Simulation summary

## aminated m-HfO$_{2}$(001) (3.8 μ-NH$_{2}$ and 3.8 μ-OH per nm²), reaction O-H* + MoO2Cl2 → O-MoO2Cl* + HCl, 1.06 nm² supercell, gas pressure 10 Pa
transition-state theory on rev-vdW-DF2//r²SCAN+rVV10 results
remark: this method missed its lab check on sticking probabilities; a lower path may exist; the adsorbed product is no minimum; the products lie above the transition state; the saddle may be that of another motion; the slab has a lower form; with estimated vibrations
log10 of the net rate per site in s⁻¹, ignoring competing reactions (150 °C): 1.3
log10 of the net rate per site in s⁻¹, ignoring competing reactions (250 °C): 3.1
log10 of the net rate per site in s⁻¹, ignoring competing reactions (350 °C): 2.6
log10 of the net rate per site in s⁻¹, ignoring competing reactions (450 °C): 2.2

## pristine Cu(111), reaction Ta(NtBu)(NMe2)3 → C10H26N4Ta* + H* (by C-H scission; Ta(NtBu)(NMe2)3 = (tert-butylimido)tris(dimethylamido)tantalum) at a full inhibitor layer of butanethiol (bound by BuSH → C4H9S* + ½ H2; 6.1 per nm²), less one molecule per cell,, 1.48 nm² supercell, gas pressure 10 Pa
transition-state theory on r²SCAN+rVV10 results
remark: not checked against measurements; a product has no bond to the surface, and might desorb; a surface atom is drawn up, over an unknown barrier; an unconfirmed saddle; assumes that the H is carried off; its electronic state is in doubt; with estimated vibrations
log10 of the net rate per site in s⁻¹, ignoring competing reactions (150 °C): -32.4
log10 of the net rate per site in s⁻¹, ignoring competing reactions (250 °C): -27.2
log10 of the net rate per site in s⁻¹, ignoring competing reactions (350 °C): -23.6

## pristine W(110), reaction Si2Cl6 → Si(SiCl3)Cl2* + Cl* at a full inhibitor layer of aniline (bound by aniline → C6H6N* + ½ H2; 2.7 per nm²), less one molecule per cell,, 1.48 nm² supercell, gas pressure 10 Pa
transition-state theory on optB88-vdW//r²SCAN+rVV10 results
remark: not checked against measurements; other bonds change too; with estimated vibrations
log10 of the net rate per site in s⁻¹, ignoring competing reactions (250 °C): 4.1
log10 of the net rate per site in s⁻¹, ignoring competing reactions (400 °C): 4.1
log10 of the net rate per site in s⁻¹, ignoring competing reactions (550 °C): 3.3

## bare (100) face of TiN, reaction [C6H5S]* + Mo(CO)6 → [C6H5S]Mo(CO)5* + CO at a full inhibitor layer of benzenethiol (bound by PhSH → C6H5S* + ½ H2; 2.8 per nm²), 1.78 nm² supercell, gas pressure 10 Pa
transition-state theory on optB88-vdW//r²SCAN+rVV10 results
remark: not checked against measurements; an unconfirmed saddle; its electronic state is in doubt; the separated products may be too high; with estimated vibrations
log10 of the net rate per site in s⁻¹, ignoring competing reactions (150 °C): -7.9
log10 of the net rate per site in s⁻¹, ignoring competing reactions (250 °C): -6.8
log10 of the net rate per site in s⁻¹, ignoring competing reactions (350 °C): -6.0

## wurtzite-type CoO(0001) surface with a bridging OH coverage of 5.7 nm⁻² (model of the native oxide of Co), reaction C2H5O* → C2H4O + H* at a full inhibitor layer of ethanol (bound by EtOH + OH* → C2H5O* + H2O; 5.7 per nm²), in-plane cell area 1.40 nm²
transition-state theory on optB88-vdW//r²SCAN+rVV10 results
remark: r2SCAN+rVV10 missed its lab check on layers' densities and losses; an unconfirmed saddle; the loss may only thin the layer; the saddle may be that of another motion; this method nearly closes the oxide's gap; with estimated vibrations
log10 of the net rate per site in s⁻¹, ignoring competing reactions (150 °C): -1.0
log10 of the net rate per site in s⁻¹, ignoring competing reactions (250 °C): 2.5
log10 of the net rate per site in s⁻¹, ignoring competing reactions (350 °C): 4.6
log10 of the net rate per site in s⁻¹, ignoring competing reactions (450 °C): 5.9

## a-WO$_{3}$ surface (4.1 OH nm⁻²) representing the native oxide of tungsten, reaction O-[C6H11]* + Ru(EtCp)2 → O-Ru(EtCp)* + [C6H11]EtCp (Ru(EtCp)2 = bis(ethylcyclopentadienyl)ruthenium) at a full inhibitor layer of 3-hexyne (bound by hexyne + H* → C6H11*; 2.7 per nm²), less one molecule per cell,, 1.46 nm² supercell, gas pressure 10 Pa
transition-state theory on rev-vdW-DF2//r²SCAN+rVV10 results
remark: not checked against measurements; from a constrained structure, not a true saddle; one patch of a glass that a learned potential made; the final products' energy is unknown; with estimated vibrations
log10 of the net rate per site in s⁻¹, ignoring competing reactions (150 °C): -53.9
log10 of the net rate per site in s⁻¹, ignoring competing reactions (250 °C): -43.8
log10 of the net rate per site in s⁻¹, ignoring competing reactions (350 °C): -37.0

## pristine Rh(111), reaction Ru(EtCp)2 → C14H17Ru* + H* (by C-H scission; Ru(EtCp)2 = bis(ethylcyclopentadienyl)ruthenium) at a full inhibitor layer of butanethiol (bound by BuSH → C4H9S* + ½ H2; 7.0 per nm²), less one molecule per cell,, 0.99 nm² supercell, gas pressure 10 Pa
transition-state theory on rev-vdW-DF2//r²SCAN+rVV10 results
remark: not checked against measurements; a higher saddle may lie on the way; assumes that the H is carried off; its electronic state is in doubt; r2SCAN+rVV10's magnetism here may be an artefact; the reference layer relaxed to a lower form; with estimated vibrations
log10 of the net rate per site in s⁻¹, ignoring competing reactions (150 °C): -39.9
log10 of the net rate per site in s⁻¹, ignoring competing reactions (250 °C): -32.6
log10 of the net rate per site in s⁻¹, ignoring competing reactions (350 °C): -27.5

## pristine Ru(0001), reaction [C5H14NSi]* + Hf(MeCp)2Me2 → Me* + [C5H14NSi]Hf(MeCp)2Me* (Hf(MeCp)2Me2 = dimethylbis(methylcyclopentadienyl)hafnium) at a full inhibitor layer of (dimethylamino)trimethylsilane (bound by SiMe3(NMe2) → SiC5H14N* + ½ H2; 1.9 per nm²), 1.57 nm² supercell, gas pressure 10 Pa
transition-state theory on optB88-vdW//r²SCAN+rVV10 results
remark: not checked against measurements; from a constrained structure, not a true saddle; the product can fall back, so it assumes a further step that takes 1 s; the top may be a constrained point on the way into the layer; with estimated vibrations
log10 of the net rate per site in s⁻¹, ignoring competing reactions (150 °C): -12.1
log10 of the net rate per site in s⁻¹, ignoring competing reactions (250 °C): -12.7
log10 of the net rate per site in s⁻¹, ignoring competing reactions (350 °C): -13.0

## Ge(100) (2×1) reconstructed surface with every dimer atom capped by one H, reaction Ge-H* + PH2(tBu) → Ge-tBu* + PH3 (PH2(tBu) = (tert-butyl)phosphine), 1.28 nm² supercell, gas pressure 10 Pa
transition-state theory on r²SCAN+rVV10 results
remark: this method missed its lab check on sticking probabilities; from a constrained structure, not a true saddle; with estimated vibrations
log10 of the net rate per site in s⁻¹, ignoring competing reactions (150 °C): -21.0
log10 of the net rate per site in s⁻¹, ignoring competing reactions (250 °C): -17.0
log10 of the net rate per site in s⁻¹, ignoring competing reactions (350 °C): -14.3
log10 of the net rate per site in s⁻¹, ignoring competing reactions (450 °C): -12.3

## a-Si$_{3}$N$_{4}$ slab terminated by NH$_{2}$ (4.3 nm⁻²) and NH (4.3 nm⁻²), reaction [C5H7O2]* + Ru(PhEt)(Et-chd) → [C5H7O2]Ru(PhEt)* + Et-chd (Ru(PhEt)(Et-chd) = (1-ethyl-1,4-cyclohexadiene)(ethylbenzene)ruthenium) at a full inhibitor layer of acetylacetone (enol) (bound by Hacac + NH2* → C5H7O2* + NH3; 3.4 per nm²), 1.16 nm² supercell, gas pressure 10 Pa
transition-state theory on optB88-vdW//r²SCAN+rVV10 results
remark: not checked against measurements; crowded by its periodic images; from a constrained structure, not a true saddle; its edge-sharing tetrahedra may be unusually reactive; one patch of a glass that a learned potential made; the products lie above the transition state; the slab has a lower form; with estimated vibrations
log10 of the net rate per site in s⁻¹, ignoring competing reactions (150 °C): -19.4
log10 of the net rate per site in s⁻¹, ignoring competing reactions (250 °C): -14.9
log10 of the net rate per site in s⁻¹, ignoring competing reactions (350 °C): -11.8

## pristine Mo(110), reaction Si(OH)(OtBu)3 → Si(OtBu)3* + OH* (Si(OH)(OtBu)3 = tris(tert-butoxy)(hydroxy)silane) at a full inhibitor layer of aniline (bound by aniline → C6H6N* + ½ H2; 2.6 per nm²), 1.54 nm² supercell, gas pressure 10 Pa
transition-state theory on optB88-vdW//r²SCAN+rVV10 results
remark: not checked against measurements; a product has no bond to the surface, and might desorb; an unconfirmed saddle; other bonds change too; the inhibitors move aside, over an unknown barrier; with estimated vibrations
log10 of the net rate per site in s⁻¹, ignoring competing reactions (150 °C): -29.3
log10 of the net rate per site in s⁻¹, ignoring competing reactions (250 °C): -24.4
log10 of the net rate per site in s⁻¹, ignoring competing reactions (350 °C): -21.0

## hydroxylated rutile SnO2(110), with 4.7 terminal OH and 4.7 bridging OH per nm², reaction Mo(CO)6 → Mo(CO)5* + CO, 1.29 nm² cell, gas at 10 Pa
transition-state theory on rev-vdW-DF2//r²SCAN+rVV10 results
remark: this method missed its lab check on sticking probabilities; sensitive to the slab's thickness
log10 of the net rate per site in s⁻¹, ignoring competing reactions (150 °C): -11.3
log10 of the net rate per site in s⁻¹, ignoring competing reactions (250 °C): -9.1
log10 of the net rate per site in s⁻¹, ignoring competing reactions (350 °C): -7.6
log10 of the net rate per site in s⁻¹, ignoring competing reactions (450 °C): -6.4